Calculated properties

Q: What does r2SCAN-D4/SMD//B3LYP-D4 give for the aqueous cleavage of the Si-O bond of Si(OSiH3)2F-OSiH3 (a cluster model of SiO2) by acetic acid (3 further explicit waters, etchant at 1 mol/L, associative path) (remark: this method missed its lab check)?
A: The ΔG(separated reactants → reactant complex) at 25 °C is 24.4 kJ mol⁻¹, the relative Gibbs energy of TS1 (Si-O formation, 25 °C, separated reactants taken as zero) is 56.9 kJ mol⁻¹, the G_rel of the intermediate (adduct, 25 °C, separated reactants as reference) is 51.3 kJ mol⁻¹, the Gibbs energy of the Si–O cleavage/H-transfer transition state TS2 at 25 °C relative to the reactants at infinite separation is 79.0 kJ mol⁻¹ and the Gibbs free energy change from the separated reactants to the product complex at 25 °C is 62.2 kJ mol⁻¹.

Task: estimate the r²SCAN result for an O atom (bonded to 1 In and 2 Ga; 3.27 Å from the defect) at interstitial H (charge -1; as a hydroxyl; nearest metals In at 2.5 Å, Ga at 2.7 Å, In at 2.8 Å, In at 2.8 Å and Ga at 2.9 Å) in amorphous In-Ga oxide (In:Ga = 2:1) (remark: such values missed their lab check; a learned potential made the glass; it may ionize in a larger cell; metals trap two of the electrons, and in HSE06 such forms are almost never as stable as charge +1; includes a lasting rearrangement of the glass).
Answer: ¹⁷O quadrupolar coupling constant C_Q 5.44 MHz and quadrupolar asymmetry 0.66

Task: estimate the PW6B95-D3(BJ)//ωB97X-D3(BJ) result for the reactant complex of the gas-phase protolysis Al(CH3CH(CH3)O)(CH3)2 + CH3CH2OH → Al(CH3CH2O)(CH3)2 + CH3CH(CH3)OH (singlet) (remark: not checked against measurements).
Answer: enthalpy change from the free reactants at 298 K -84.5 kJ mol⁻¹

Task: estimate the r2SCAN+rVV10 result for 6-layer WS2 stacked AbA BcB AbA BcB CaC AbA from bottom to top (stacking sequence read from the bottom up, capital letters denote anions) (remark: not checked against measurements).
Answer: VB edge position at Γ relative to E_vac on the upper side -5.403 eV, share of the VBM partial charge density in layer 1 from the bottom 1 %, share of the VBM partial charge density in layer 2 from the bottom 6 %, share of the VBM partial charge density in layer 3 from the bottom 14 %, share of the VBM partial charge density in layer 4 from the bottom 30 % and share of the VBM partial charge density in layer 5 from the bottom 36 %

Q: What does LAK on r2SCAN+rVV10 geometries give for γ-InSe (R3m) with Cd on 3.12% of the In sites (5.3×10²⁰ cm⁻³) (bulk layered crystal, periodic array of neutral dopants, site beside 3 Se and 1 In (in its layer's lower half, along z), at the undoped r2SCAN+rVV10 lattice, site symmetry 3m, no spin-orbit coupling) (remark: the same calculation in HSE06 missed its lab check; another form is close in energy, and other methods may prefer it)?
A: The computed shift in bandgap energy from the undoped to the doped crystal (host-like band edges) is -0.024 eV.

Task: estimate the HISS result for substitutional N on an O site near the amorphous SiO2/amorphous InGaZnO4 interface (z = 1.3 Å into a-InGaZnO4 (z = 0 at interface 1), bonding neighbors: 1 Ga, 2 In) (remark: one site in one model; includes a wider rearrangement of the stack; not converged with the cell's size; an unsure charge correction; the same calculation in HSE06 missed its lab check).
Answer: effective correlation energy U_eff at charge state +3 -0.83 eV

Task: estimate the GGA-PBEsol result for the band of the symmetric C-H stretch of CH3 bonded to Si (3 modes per cell) at the reacting site after the step O-H* + SiMe3(NMe2) → O-SiMe3* + HNMe2 on Si0.5Ge0.5(100), with OH on each dimer's Si and H on its Ge, on alternate sides of the row (1.2 nm² cell) (remark: not checked against measurements; one random arrangement of the alloy; the product may have lower forms).
Answer: surface-normal component of the infrared intensity per cell 1.8 km/mol

Task: estimate the HSE06-D3(BJ)//r2SCAN+rVV10 result for the etch step *YF3 + *O + HF(g) + HF(g) → *YF3-F + *O-H + HF(g) (HF splitting its H-F bond over YF3 and O, with a second HF as the proton's relay) on fluorinated bixbyite Y2O3(111) (F: 9.3 nm⁻²) (supercell cross-section 1.94 nm²) (remark: one edge is a state of the slab's back; the surface has many forms, and lower ones may exist).
Answer: computed pre-reaction bandgap of the thin slab with surface states 4.44 eV, highest occupied orbital energy of the initial slab on the absolute vacuum scale -6.30 eV, lowest unoccupied level of the slab relative to the vacuum level before reaction -1.87 eV, computed thin-slab E_gap incl. surface states after reaction and desorption of any volatile product 4.45 eV, highest occupied energy level of the slab relative to vacuum after the reaction step and removal of any gaseous product -6.48 eV and E_LUMO of the reacted slab (E_vac = 0, any gas product removed) -2.03 eV

Task: estimate the GGA-PBEsol result for the Sn solute atom at the (111) surface of cubic Rh (rhodium) (space group Fm-3m) (substitutional Sn in the topmost Rh layer midway between close-packed steps (type B, triangular microfacet), Sn–Sn spacing 8.0 Å in the step direction, unreconstructed vicinal (332) with 12.3 Å terraces).
Answer: Δz above the unrelaxed top layer of the terrace 0.32 angstrom and minimum Sn-Rh distance 2.73 angstrom

Task: estimate the r²SCAN result for an extra W atom in hydrogenated amorphous silicon nitride (SiN:H) with 20% H (charge +2, Fermi level at mid-gap, mean over cells' lowest sites) (remark: not checked against measurements; the glass is a bond-switching model; the glass settled further in some cells).
Answer: solution energy referenced to bulk W 4.46 eV and dissolution energy with respect to a free W atom -3.47 eV

Q: What does r²SCAN give for an O atom (bonded to 3 Zn; 3.55 Å from the defect) at interstitial H (charge -1; as a hydroxyl; nearest metals Zn at 2.4 Å, Zn at 2.4 Å, Zn at 2.6 Å, Zn at 2.7 Å and Zn at 3.2 Å) in amorphous GaZnO_x (Ga/Zn = 1/1) (remark: such values missed their lab check; a learned potential made the glass; metals trap two of the electrons; includes a lasting rearrangement of the glass)?
A: The ¹⁷O quadrupolar coupling constant C_Q is 4.84 MHz and the quadrupolar asymmetry is 0.39.

Q: What does ωB97X-D3(BJ) give for the reactant complex of the gas-phase ligand exchange Ni(CH2CHCH2)Cp + In(CH3)3 → Ni(CH3)Cp + In(CH2CHCH2)(CH3)2 (singlet)?
A: The d(Ni–C) for the bond broken by the reaction is 1.96 angstrom, the bond order (Mayer) of the Ni–C bond broken on going from reactants to products is 2.02, the d(In–C) for the bond broken by the reaction is 2.16 angstrom, the bond order (Mayer) of the In–C bond broken on going from reactants to products is 1.03, the r(Ni–C) for the bond made in the reaction is 3.76 angstrom and the Ni-C MBO (bond formed on reaction) is 0.00.

Q: What does r²SCAN give for a regular Si-Si bond with added 2 H near the interface of SiO2 on Si0.75Ge0.25(001) strained to Si (1.5 Å into the Si0.75Ge0.25 from interface 1) (remark: one site in one model; one charge is only metastable; the same calculation in HSE06 missed its lab check)?
A: The +2/+1 trap level above the Si0.75Ge0.25 valence band edge is -1.48 eV.

Q: What does LAK with a full core hole on r2SCAN geometries give for an O atom (neighbours Zn at 2.00 Å (which has 5 O), In at 2.09 Å (6 O), In at 2.12 Å (6 O); 2.66 Å from the defect) at an O vacancy (charge +2; the missing O was bonded to 4 In; nearest metals In at 2.0 Å, In at 2.5 Å, In at 2.9 Å, In at 3.0 Å and Zn at 3.2 Å) in amorphous InZnO_x (In/Zn = 5/1) (remark: such values missed their lab check; a learned potential made the glass; includes a lasting rearrangement of the glass)?
A: The O K-edge onset energy relative to that of the same atom in the defect-free cell is -0.37 eV and the O K-edge XANES centroid shift (same atom, with defect minus without) is -0.07 eV.

Task: estimate the HSE06 on r2SCAN geometries result for an extra Rh atom in amorphous CaMgSi2O6 (charge +3, Fermi level at mid-gap, mean over cells' lowest sites) (remark: not checked against measurements; a learned potential made the glass).
Answer: dissolution energy with respect to a free Rh atom -1.32 eV

Task: estimate the HSE result for Cl on O's site next to Mg on Ga's site in β-Ga2O3 (space group C2/m) (charge +1, spin 1/2, on the O site with 3 Ga at a mean 1.91 Å and the Ga site with 6 O at a mean 2.00 Å, about C1 symmetry, nucleus: Ga with 4 O at 1.81 to 1.92 Å, 1.92 Å from the atom with the most spin) (remark: the isotropic part lacks core polarization).
Answer: isotropic hyperfine parameter a(⁶⁹Ga) -78.8 MHz and b(⁶⁹Ga) (axial hf term, A∥ = a + 2b) 2.24 MHz

Q: What does HSE06-D3(BJ)//r2SCAN+rVV10 give for the reaction N2H4(g) + Cl* → N2H3* + HCl(g) (exchange with a surface group; the molecule's H atom bonds to the surface group's Cl atom, and the rest of the molecule stays on the surface) at a surface Ga atom on (11-20) face of GaN, otherwise bare (H on an adjacent N atom, 1.14 nm² surface cell) (remark: its k-points omit Γ, so the gap may be too wide)?
A: The computed pre-reaction bandgap of the thin slab with surface states included is 3.69 eV, the top of the slab's occupied states referenced to vacuum before the step is -6.79 eV, the slab LUMO energy relative to vacuum before the reaction step is -3.11 eV, the computed E_gap (thin slab, incl. surface states, after reaction, any gas product removed) is 3.73 eV, the highest occupied level of the slab relative to the vacuum level after the reaction and removal of any gaseous product is -5.72 eV and the E_LUMO − E_vac of the slab after reaction, with any gaseous byproduct removed is -1.98 eV.

Task: estimate the LAK on r2SCAN geometries result for an In atom (bonded to 6 O at 2.11 to 2.54 Å) in amorphous 4:1:1 indium-gallium-zinc oxide (defect-free, melt-quenched sample 7) (remark: such values missed their lab check, which had only other elements; a learned potential made the glass).
Answer: quadrupole coupling constant C_Q of ¹¹⁵In 175 MHz

Task: estimate the PBE0-D3(BJ)/SMD//B3LYP-D4 with 12 explicit outer waters result for the complexation of aqueous RuO(OH)4 by C2H2O4 to form RuO2(C2O4)(H2O) plus 2 H2O (ligand, in any protonation state: oxalate) (remark: not checked against measurements, and ωB97M-V/SMD's mean absolute error on binding constants is 2.5 log units; a structure keeps a stray imaginary mode).
Answer: decadic logarithm of K_eq at 25 °C 4.7

Q: What does rev-vdW-DF2 give for the bond scission of adsorbed CH2CHCH(CH2)O that gives CH2CHCHCH2* and O* on iridium (100) (remark: this method missed its lab check)?
A: The reaction barrier measured from the adsorbed reactant is 0.66 eV.

Task: estimate the RPBE result for Ga diffusion along the coincidence interface of Ru(0001) with Ti-terminated TiN(111) (matched at 16:13 surface cells, rotated by 13.9°, TiN strained by 0.3% and 0.3%) (remark: the same calculation in r2SCAN missed its lab check; an idealized interface).
Answer: energy difference between substitutional Ga and the most stable state of Ga there 0.00 eV and energy difference between the substitutional Ga–vacancy pair on Ru sites and the most stable state of Ga there 1.36 eV

Q: What does rev-vdW-DF2 give for MoI4(ads) on Mo3Si(110) with Si termination and a precoverage of 17.7 Si/nm² (cell cross-section 1.35 nm^2) (remark: the surface itself rearranges; the search may have missed a lower arrangement of the layer)?
A: The net Bader charge of the adsorbate is -0.79 e, the ΔΦ_ads is 0.26 eV and the largest harmonic frequency of the adsorbed species is 234 cm-1.

Q: What does PBE0-D3(BJ)//ωB97X-D3(BJ) give for the gas-phase protolysis NbH3Cp2 + HI → NbH3CpI + CpH (remark: the same calculation in ωB97M-V missed its lab check on transition metals' reaction enthalpies)?
A: The ΔH of reaction at 298 K is 88.5 kJ mol⁻¹.

Q: What does ωB97M-V/C-PCM//B3LYP-D4 give for breaking of the Hf–O bond of cluster Hf(OH)3–OY(OH)2(H2O) (model of doped or mixed HfO2) by HF with H3O⁺ in water (microsolvated by 3 additional H2O, c(preassociated etchant) = 1 mol/L, entering ligand first adds to the metal center) (remark: this method missed its lab check; in ωB97M-V/SMD it lies below a neighboring minimum, so is no barrier from that side; includes the metal's uptake of water; the metal may hold too few waters; forms with a further bridge, which can be much lower, were left out)?
A: The ΔG of TS2 vs. separated reactants (H transfer, 25 °C) is -247.1 kJ mol⁻¹ and the free energy at 25 °C of the third activated complex (cleavage of the Hf-O bond) with the separated reactants taken as zero is -241.2 kJ mol⁻¹.

Q: What does r²SCAN give for an In atom (neighbours O at 2.09, 2.11, 2.16 and 2.28 Å; nearest metal Ga at 2.81 Å; 3.17 Å from the defect) with the most spin in its sphere at an O vacancy (charge +1; the missing O was bonded to 2 In, 1 Ga and 1 Zn; nearest metals Ga at 2.2 Å, Zn at 2.2 Å, In at 2.4 Å, In at 2.7 Å and In at 3.2 Å) in amorphous 2:1:1 indium-gallium-zinc oxide (remark: a learned potential made the glass; this form is never the stable one in HSE06)?
A: The s contribution to the local spin moment in the PAW sphere is 0.121 electrons, the n_p↑ − n_p↓ within the atomic PAW sphere is 0.071 electrons and the d-projected spin population within the atomic PAW sphere is 0.003 electrons.

Q: What does harmonic transition-state theory on rev-vdW-DF2 give for the reaction Si3H8* → SiH3SiHSiH3* + H* on Ni/Si-terminated NiSi(111) precovered with 1.9 acac per nm² (1.54 nm² cell, acac: acetylacetonate) (remark: this method missed its lab check on clean surfaces' barriers; any barrier to entering the layer is left out)?
A: The base-10 logarithm of the reaction probability per incident gas molecule at 300 °C, if not blocked by the layer is -0.5.

Q: What does PBEsol (partly with r2SCAN force constants) + T-matrix give for Li on C's site in 4H-SiC (space group P63mc) (4H polytype, quasi-cubic (k) C site, charge +3, Li relaxed off the site, like an interstitial beside a vacancy) (remark: not checked against measurements; the defect's scattering is probably a little low; a charged defect's resonance can depend on the cell's size; from a small supercell, whose images affect the defect strongly)?
A: The lowest phonon scattering resonance frequency (sharp or broad) from phase-shift analysis is 3.2 THz.

Task: estimate the r²SCAN result for PtAl2 (space group Fm-3m) (fluorite-type structure, under a constant hydrostatic pressure of 8 GPa, in tension along [100], other stresses relaxed, stress and strain counted from the hydrostatic state).
Answer: lateral strain normal to both the tensile axis and [010] at 1% elongation -0.4 %, lateral strain normal to both the tensile axis and [010] at 2.5% elongation -1.0 %, lateral strain normal to both the tensile axis and [010] at 5% elongation -2.0 % and lateral strain normal to both the tensile axis and [010] at 7.5% elongation -2.9 %

Task: estimate the HSE result for Be on In's site next to O on P's site in zinc-blende InP (space group F-43m) (in its lowest form at each charge).
Answer: ΔE_form at ε_vol = -1.5% (hydrostatic), q = +2, E_F at VBM 102 meV, ΔE_form at ε_vol = +1.5% (hydrostatic), q = +2, E_F at VBM -112 meV, strain-induced change in formation energy of the defect in charge state +2 with the Fermi level at the valence band maximum, most favourable orientation, (001) biaxial strain of -2% 128 meV, strain-induced change in formation energy of the defect in charge state +2 with the Fermi level at the valence band maximum, most favourable orientation, (001) biaxial strain of +2% 33 meV, formation energy at -1% strain under [110] uniaxial stress relative to the unstrained crystal, charge state +2, energetically most favourable orientation, Fermi level at the valence band maximum 88 meV and formation energy at +1% strain under [110] uniaxial stress relative to the unstrained crystal, charge state +2, energetically most favourable orientation, Fermi level at the valence band maximum 0 meV

Task: estimate the DFT-LDA result for N-substituted o-Hf0.5Zr0.5O2 (Pca2₁, polar) with N on 3.12% of anion sites and compensating vacancies on 1.56% of O sites ((001)-oriented film at -2% biaxial strain, single Hf16Zr16O61N2 special quasirandom structure) (remark: not checked against measurements).
Answer: a-axis length 5.090 angstrom, cell parameter b 4.899 angstrom and lattice parameter c 5.105 angstrom

Q: What does RPBE ΔSCF on r2SCAN+rVV10 geometries give for a surface O atom (bonded to 3 Mo, and to W of the adsorbate; level with the adsorbate-free surface's top heavy atom; one of 2 alike) beside reacted WCl5 (split into Cl4W (on Mo and O) and Cl (on Mo)) on Mo(110), with half a layer of O in threefold hollows (2×1) (coverage 0.89 per nm²) (remark: its lab check passed, but had no case like this; other products may be lower)?
A: The O 1s core-level binding energy relative to E_F (calibrated against one experimental peak) is 530.93 eV.

Task: estimate the HSE06 on r2SCAN geometries result for the recoil ejection of HfF from the surface of fluorinated monoclinic HfO2(-111), with 18.3 F per nm² (kick along the outward normal to the group HfF as a whole, which has 3 Hf-O and 4 Hf-F bonds to the surface and whose Hf lies 1.78 Å below the highest atom, 1.31 nm² cell at 0 K) (remark: not checked against measurements).
Answer: energy to remove a neutral HfF fragment to infinity without any relaxation 20.13 eV